Calculated properties

r2SCAN meta-GGA predicts that Si substituting for Ti in Ti3Sn (space group Pm-3m) (1 in 24) has a mean distance from the doped site to its 12 nearest neighbours of 2.885 Å and a change in volume per atom of -0.787 %.

PET-OMat-S (machine-learned potential) predicts that cubic Mn8CoNi3Al4 (space group P-43m) has a bulk modulus of 121 GPa.

BEEF-vdW predicts that monoclinic ZrTaTiWC4 (space group Cm) has a formation energy of -0.60 eV per atom.

BEEF-vdW predicts that a Zn atom occupying an Ag lattice site (Zn_Ag) (next to 6 Ag and 6 Pt) in rhombohedral Pt2Ag3 (space group R-3m) (1-in-21 replacement) has a density of states within about 0.4 eV of the Fermi level of 0.397 states/eV per atom.